DFT results

A neutral scandium-on-tantalum antisite defect (ScTa) in scandium tantalate (ScTaO₄) (space group Cmmm) (24-atom supercell, referenced to the pure elements) was studied in LAK (remark: doubtful: it includes the strain energy of another functional's geometry), where its ΔE_f equals 3.90 eV. A neutral platinum-on-titanium antisite defect (PtTi) in AuPtTi₂ (space group P4/mmm) (32-atom supercell, referenced to the pure elements) was studied in GGA-PBEsol, where its ΔE_f equals 0.09 eV. Within GGA-PBE, niobium dioxide (NbO₂) (space group C2/m) is found to have a density of states within about 0.4 eV of the Fermi energy of 0.312 states/eV per atom. Within GGA-PBEsol, NbTiO₄ (space group Cmmm) is found to have a heat of formation of -2.89 eV/atom.